DFT results

[DFT (r2SCAN)] Au [#225], H in an interstitial position, most stable site, H next to 4 Au: vibrational energy ħω of H in the fixed host (lowest of three modes) = 85 meV, vibrational energy ħω of H in the fixed host (middle of three modes) = 85 meV, vibrational energy ħω of H in the fixed host (highest of three modes) = 85 meV
[DFT (r2SCAN)] Ti2AlC [#194], migration of the H interstitial, at the highest saddle for diffusion within the (001) plane, H next to 1 Al and 2 Ti: vibrational energy ħω of H in the fixed host (lower of two modes across the path) = 181 meV, vibrational energy ħω of H in the fixed host (higher of two modes across the path) = 199 meV